Simulation summary

Q: What does PET-OMat-S (machine-learned potential) give for ScCu2Sn3 in P6/mmm (keeping the ScCu2Al3 lattice)?
A: The lowest optical phonon frequency at Γ (imaginary shown as negative) is -120.8 cm^-1.

Q: What does PET-OMAD-S (machine-learned potential) give for AlGeSb in P-3m1?
A: The lowest optical phonon frequency at Γ (imaginary shown as negative) is 41.49 cm^-1.

Task: estimate the GGA-PBEsol result for Ag2MgSiO4 in C2/m.
Answer: lowest optical phonon frequency at Γ (imaginary shown as negative) 86.86 cm^-1, average electronic part of the relative permittivity 6.196 and zero-frequency electronic refractive index (directional average) 2.489

Q: What does r²SCAN give for Sr4CaTe5 in I4/mmm?
A: The lowest optical phonon frequency at Γ (imaginary shown as negative) is 32.77 cm^-1.